Simulation summary

Sb at the P position (site 2 of 4) in In₇AlP₄As₄ in Cm (on 1 of 12 sublattice sites) was studied in B1WC, where its calculated largest eigenvalue gap in the neighborhood of the Fermi level equals 0.904 eV and its calculated energy gap between occupied and unoccupied states equals 0.904 eV. Within r²SCAN, Sr at the Ba position in Ba₂CoSi₂O₇ in P-42₁m (25% Sr doping) is found to have a calculated largest eigenvalue gap in the neighborhood of the Fermi level of 1.959 eV and a calculated energy gap between occupied and unoccupied states of 1.959 eV. Within r²SCAN, Ge at the Bi position in NaBiTi₂O₆ in P4mm (on 1 of 4 sublattice sites) is found to have a calculated largest eigenvalue gap in the neighborhood of the Fermi level of 1.268 eV and a calculated energy gap between occupied and unoccupied states of 1.268 eV. In the lab, undoped Na0.5Bi0.5TiO3 (alloy, R3c) shows an optical gap of 3.03 eV (ceramic, direct-gap Tauc plot, UV-visible Tauc plot). Within r2SCAN+D3(BJ), Br at the S position in IrGaS in Pmn2₁ (on 1 of 8 sublattice sites) is found to have a calculated largest eigenvalue gap in the neighborhood of the Fermi level of 0.371 eV and a calculated energy gap between occupied and unoccupied states of 0.000 eV. BaCu₂O₄ in I4₁/a was studied in HLE17, where its calculated largest eigenvalue gap in the neighborhood of the Fermi level equals 0.819 eV and its calculated energy gap between occupied and unoccupied states equals 0.819 eV. Within GGA-PBEsol, MgMoN₂ in P6₃/mmc is found to have a calculated largest eigenvalue gap in the neighborhood of the Fermi level of 0.735 eV and a calculated energy gap between occupied and unoccupied states of 0.735 eV. A neutral P-on-As antisite defect (site 1 of 3) in In₂Al₅P₄As₃ in R3m (cell size N_atoms = 42) was studied in HSE, where its calculated largest eigenvalue gap in the neighborhood of the Fermi level equals 1.448 eV and its calculated energy gap between occupied and unoccupied states equals 1.448 eV. Within HSE, Te at the Br position (site 1 of 2) in Cs₄HBr₃ in Cmmm (5.56% Te doping) is found to have a calculated largest eigenvalue gap in the neighborhood of the Fermi level of 2.892 eV, a calculated energy gap between occupied and unoccupied states of 1.063 eV, a M_tot per cell of 1 μ_B and a largest on-site spin moment of 0.827 μ_B. Within LDA, IrSF in R3m is found to have a calculated largest eigenvalue gap in the neighborhood of the Fermi level of 1.105 eV and a calculated energy gap between occupied and unoccupied states of 1.105 eV. Within HSE, S substituting for O (site 3 of 3) in Ba3La4O9 in R3 (1 in 18) is found to have a calculated largest eigenvalue gap in the neighborhood of the Fermi level of 4.194 eV and a calculated energy gap between occupied and unoccupied states of 4.194 eV. Within HSE, Al8PAs5Sb2 in Cm is found to have a calculated largest eigenvalue gap in the neighborhood of the Fermi level of 1.075 eV and a calculated energy gap between occupied and unoccupied states of 1.075 eV. Ag at the Si position (site 2 of 2) in SiO₂ in Cc (on 1 of 12 sublattice sites) was studied in HISS (remark: doubtful: the cell isn't fully relaxed), where its calculated largest eigenvalue gap in the neighborhood of the Fermi level equals 4.324 eV, its calculated energy gap between occupied and unoccupied states equals 2.356 eV, its M_tot per cell equals 3 μ_B and its largest on-site spin moment equals 0.795 μ_B. Measurements on undoped SiO2 (amorphous, fused silica) find a band gap of 8.9 eV. Mg at the Fe position in Cs₄Fe₂O₅ in C2/c (on 1 of 8 sublattice sites) was studied in HISS (remark: not the ground state; doubtful), where its calculated largest eigenvalue gap in the neighborhood of the Fermi level equals 2.164 eV. A neutral P-on-In antisite in InGa3P3As in Pm (32-atom cell) was studied in r²SCAN, where its calculated largest eigenvalue gap in the neighborhood of the Fermi level equals 0.579 eV and its calculated energy gap between occupied and unoccupied states equals 0.476 eV. Within r²SCAN, Ni substituting for Ga (site 2 of 2) in β-Ga2Se3 in Cc (8.33% Ni) is found to have a calculated largest eigenvalue gap in the neighborhood of the Fermi level of 1.022 eV and a calculated energy gap between occupied and unoccupied states of 0.215 eV. In experiments on undoped Ga2Se3 (β, Cc), the band gap is 1.98 eV (300 K, electrical). A neutral vacancy on the Na sublattice in NaGeCl₃ in R3c (cell size N_atoms = 30) was studied in HSE, where its calculated largest eigenvalue gap in the neighborhood of the Fermi level equals 3.639 eV and its calculated energy gap between occupied and unoccupied states equals 0.000 eV. Ag at the Zn position in zinc-blende ZnS (on 1 of 27 sublattice sites) was studied in r2SCAN+D3(BJ)-ATM, where its calculated largest eigenvalue gap in the neighborhood of the Fermi level equals 2.458 eV and its calculated energy gap between occupied and unoccupied states equals 0.000 eV. In the lab, undoped ZnS (zinc blende, F-43m) shows a band gap of 3.7 eV. Within r2SCAN+D3(BJ)-ATM, Cs2H2Hg3OI8 in P1 is found to have a calculated largest eigenvalue gap in the neighborhood of the Fermi level of 2.059 eV and a calculated energy gap between occupied and unoccupied states of 2.059 eV. BiSb5Te9 in P3m1 was studied in HSE06+D3(BJ), where its calculated largest eigenvalue gap in the neighborhood of the Fermi level equals 0.500 eV and its calculated energy gap between occupied and unoccupied states equals 0.500 eV. Within r2SCAN+rVV10, a neutral N vacancy (next to 1 C) in CoC6N6H8O2 in C2/m (46-atom cell) is found to have a calculated largest eigenvalue gap in the neighborhood of the Fermi level of 1.335 eV and a calculated energy gap between occupied and unoccupied states of 1.335 eV. A neutral vacancy on the Te sublattice (3-fold site) in a sheet of Sb₂Te₅ (cell size N_atoms = 35) was studied in HSE, where its calculated largest eigenvalue gap in the neighborhood of the Fermi level equals 0.723 eV and its calculated energy gap between occupied and unoccupied states equals 0.723 eV. Within GGA-PBEsol, Cd5ZnS2Se4 in Cm is found to have a calculated largest eigenvalue gap in the neighborhood of the Fermi level of 0.727 eV and a calculated energy gap between occupied and unoccupied states of 0.727 eV. Mn at the Mg position in MgVO₃ in Cmcm (on 1 of 6 sublattice sites) was studied in r2SCAN+rVV10, where its calculated largest eigenvalue gap in the neighborhood of the Fermi level equals 1.780 eV and its calculated energy gap between occupied and unoccupied states equals 1.780 eV. Sb at the O position in Si₂N₂O in Cmc2₁ (25% Sb doping) was studied in HSE, where its calculated largest eigenvalue gap in the neighborhood of the Fermi level equals 2.256 eV, its calculated energy gap between occupied and unoccupied states equals 1.238 eV and its M_tot per cell equals 1 μ_B.